MACE-MPA-0 (machine-learned potential) run on Sc2RuBi (P4/mmm), (110) surface, 9.2 Å film finished: γ_surf = 1.0 J m⁻²
WC run on tetragonal MgRh₂Al (P4/mmm), (110) surface, t_film = 10.6 Å (remark: doubtful: it includes the strain energy of another functional's geometry) finished: γ_surf = 2.2 J m⁻²
r²SCAN+SOC run on Y7Pd2S2 (Imm2), (010) surface, 22.3 Å film (remark: doubtful: it includes the strain energy of another functional's geometry) finished: γ_surf = 1.4 J m⁻²
r2SCAN run on cubic VNi₂Al (Fm-3m), (110) surface, t_film = 6.1 Å finished: γ_surf = 2.1 J m⁻²
SevenNet-0 (machine-learned potential) run on monoclinic Mg₂V₂O₇ (C2/m), (110) surface, t_film = 10.1 Å finished: γ_surf = 0.5 J m⁻²
HISS run on tetragonal VNi₂Zn (P4/mmm), (110) surface, t_film = 9.0 Å (remark: doubtful: it includes the strain energy of another functional's geometry) finished: γ_surf = 2.2 J m⁻²
r2SCAN run on tetragonal Sc₂RuCo (P4/mmm), (110) surface, t_film = 8.8 Å finished: γ_surf = 2.1 J m⁻²
r²SCAN+D3(BJ)-ATM run on tetragonal V₅Mo₄ (I4/mmm), (110) surface, t_film = 6.4 Å finished: γ_surf = 3.2 J m⁻²
WC run on Al2MoO6 (P42/mnm), (001) surface, 4.3 Å film (remark: doubtful: it includes the strain energy of another functional's geometry) finished: γ_surf = 2.1 J m⁻²
PBEsol run on Ti3FeIr2 (P4/mmm), (110) surface, 6.2 Å film finished: γ_surf = 2.5 J m⁻²
LDA run on Bi2O3 (Pbcn), (010) surface, 7.8 Å film (remark: doubtful: it includes the strain energy of another functional's geometry) finished: γ_surf = 0.4 J m⁻²
HSE06 run on trigonal KGeVCl₆ (P312), (11-20) surface, t_film = 9.8 Å finished: γ_surf = 0.1 J m⁻²
LDA run on monoclinic BaSi₂ (C2/m), (010) surface, t_film = 10.4 Å (remark: doubtful: it includes the strain energy of another functional's geometry) finished: γ_surf = 0.8 J m⁻²
HSE06 run on Mg2LaPt2 (I4/mmm), (100) surface, 10.2 Å film (remark: doubtful: it includes the strain energy of another functional's geometry) finished: γ_surf = 1.1 J m⁻²
PET-MAD-S 1.6 (machine-learned potential) run on rhombohedral ZnInPS (R3m), (11-20) surface, t_film = 4.0 Å finished: γ_surf = 0.5 J m⁻²
vdW-DF3-opt2 run on cubic YPdAuIn (F-43m), (110) surface, t_film = 4.8 Å (remark: doubtful: it includes the strain energy of another functional's geometry) finished: γ_surf = 1.1 J m⁻²
r2SCAN run on MgCd3S2Te2 (Cm), (010) surface, 10.9 Å film finished: γ_surf = 0.4 J m⁻²
PBEsol run on Zr2S (P-3m1), (11-20) surface, 14.1 Å film finished: γ_surf = 1.8 J m⁻²
HSE06 run on Ag4In (R-3m), (10-11) surface, 5.1 Å film (remark: doubtful: it includes the strain energy of another functional's geometry) finished: γ_surf = 0.7 J m⁻²
mBEEF run on cubic ZrPtPdIn (F-43m), (110) surface, t_film = 6.9 Å (remark: doubtful: it includes the strain energy of another functional's geometry) finished: γ_surf = 1.3 J m⁻²
r2SCAN run on W2Cr (I4/mmm), (101) surface, 11.6 Å film finished: γ_surf = 4.0 J m⁻²
LDA run on ZrSnO4 (C2/c), (001) surface, 7.6 Å film (remark: doubtful: it includes the strain energy of another functional's geometry) finished: γ_surf = 1.5 J m⁻²
LDA run on MgNbOsGa (F-43m), (110) surface, 19.9 Å film (remark: doubtful: it includes the strain energy of another functional's geometry) finished: γ_surf = 2.1 J m⁻²
MACE-MPA-0 (machine-learned potential) run on monoclinic SrMnZrN₃ (P2₁/m), (110) surface, t_film = 9.0 Å finished: γ_surf = 1.0 J m⁻²